Computed values

Q: What does r²SCAN give for AuPd4La [F-43m, cubic]?
A: The wavelength (dip in reflectance) is 680 nm and the reflectance (dip in reflectance) is 51 %.